HSE06 on r2SCAN geometries gives an In atom (bonded to 6 O at 2.10 to 2.26 Å) in amorphous InGaZnO4 of low density (5.53 g/cm³) (defect-free, quenched sample 1) (remark: such values missed their lab check, which had only other elements; a learned potential made the glass) a ¹¹⁵In NMR quadrupolar coupling parameter C_Q of 193 MHz.